[DFT-HSE06] an O vacancy near the interface of amorphous Al2O3 on amorphous InGaZn4O7, 2.2 Å into the amorphous InGaZn4O7 from interface 1, at a site bonded to 4 Zn (remark: one site in one model; a metastable level; the glass itself may hold the carrier; a lower structure may be missing; this method missed its lab check; includes rebonding): vertical level above valence band of amorphous InGaZn4O7 (charge +1 to +2) = 0.75 eV, relaxation energy after the vertical transition (charge +1 to +2) = 1.46 eV, mass-weighted displacement ΔQ between the charge states (+2/+1) = 7.6 amu^½ Å
[DFT-HSE06] In_Hf near the a-HfO2/a-InGaZn4O7 interface, 1.1 Å from interface 1 in a-HfO2, coordinated by 7 O (remark: one site in one model; the glass itself may hold the carrier; this method missed its lab check): vertical level above valence band of amorphous InGaZn4O7 (charge 0 to -1) = 1.90 eV, relaxation energy after the vertical transition (charge 0 to -1) = 1.39 eV, mass-weighted displacement ΔQ between the charge states (0/-1) = 5.2 amu^½ Å